Calculated properties

Q: What does r²SCAN+U give for CaCuP4O12 (space group C2/c)?
A: The shortest P–O bond length is 1.47 Å, the shortest Cu–O bond length is 1.97 Å and the shortest Ca–O bond length is 2.24 Å.

Q: What does r²SCAN give for Co8NiSi4B2 (space group I-42m)?
A: The d_NN(B–B) is 2.09 Å, the shortest Co–B bond length is 2.12 Å and the shortest Ni–Si bond length is 2.26 Å.

Q: What does r²SCAN give for MgZn2Ga (space group P4/mmm)?
A: The shortest Mg–Zn bond length is 2.84 Å and the shortest Zn–Ga bond length is 2.84 Å.

Task: estimate the r²SCAN result for CuPtO3 (space group Cmmm).
Answer: shortest Cu–O bond length 1.88 Å and shortest Pt–O bond length 2.00 Å

Q: What does r²SCAN give for Ca2Pt4GeSi3 (space group P-4m2)?
A: The shortest Pt–Si bond length is 2.39 Å, the shortest Pt–Ge bond length is 2.48 Å and the shortest Ca–Pt bond length is 3.20 Å.

Task: estimate the r²SCAN result for Rb2H(BH4) (space group Imm2).
Answer: shortest B–H bond length 1.22 Å and shortest Rb–H bond length 2.81 Å

Q: What does r²SCAN give for In2Cr2TiS6 (space group C2/m)?
A: The shortest Cr–S bond length is 2.42 Å, the shortest Ti–S bond length is 2.44 Å and the shortest In–S bond length is 3.07 Å.

Q: What does r²SCAN give for PbSn(PO4)2 (space group P21/c)?
A: The shortest P–O bond length is 1.50 Å, the shortest Sn–O bond length is 2.02 Å and the shortest Pb–O bond length is 2.29 Å.